Task: estimate the DFT (r2SCAN) result for neutral Xe_{i} in Al3Ag2 in R-3m (calculated in a cell of 35 atoms).
Answer: largest shift of a host atom 2.539 Å